Within DFT-r2SCAN, the 13 O atoms (those within 4 Å of the defect) at an O vacancy (charge 0; the missing O was bonded to 1 In and 2 Ga; nearest metals Ga at 1.6 Å, Ga at 1.8 Å, In at 2.3 Å, Zn at 2.9 Å and Zn at 3.0 Å) in amorphous InGaZnO4 (remark: not checked against measurements; a learned potential made the glass) is found to have a mean initial-state chemical shift in O 1s binding energy with respect to the same sites in the defect-free host of 0.11 eV.